## KTl2AlF6 in Fm-3m
SevenNet-l3i5 (machine-learned potential) results
lowest optical phonon at the zone centre (negative if imaginary): -52.67 cm⁻¹

## CrGa2S4 (chromium gallium sulfide) in P-3m1
HSE results
net moment: 0.57 μB per atom

## Na2SiTeO6 in R3
SevenNet-0 (machine-learned potential) results
energy of formation: -1.84 eV per atom

## CsKS in R-3m
MACE-MPA-0 (machine-learned potential) results
shear modulus (Hill average): 8.45 GPa
Young's modulus (Hill average): 21.38 GPa
elastic constant C11: 24.72 GPa
elastic constant C12: 9.62 GPa
elastic constant C13: 10.88 GPa
elastic constant C33: 24.33 GPa

## Sn3S3Se2Te in R3
r²SCAN+D3(BJ) results
volume: 25.7 Å³ per atom

## GaB2P3 in P3m1
r²SCAN results
hole mass (harmonic mean over directions): 0.278 m_e

## BaO4 (barium oxide) in C2/c
r²SCAN results
volume: 14.0 Å³ per atom

## BiO2 in C2/c, +3% uniaxial strain along [001]
r²SCAN results
static permittivity: 24.3

## Ge3S3Se2Te in P3m1
LDA results
density of states within about 0.2 eV of the Fermi level: 0.327 states/eV per atom

## LiHg2GaTe4 (lithium mercury gallium telluride) in I-42m
MACE-MPA-0 (machine-learned potential) results
volume: 34.1 Å³ per atom

## Sb2ZrO5 in Cmc21
r²SCAN results
energy of formation: -2.19 eV per atom

## BaGa2Sn3 intermetallic in P6/mmm
SevenNet-0 (machine-learned potential) results
shear modulus (Hill average): 6.76 GPa
Young's modulus (Hill average): 19.12 GPa
elastic constant C11: 48.81 GPa
elastic constant C12: 35.29 GPa
elastic constant C13: 30.73 GPa
elastic constant C33: 48.26 GPa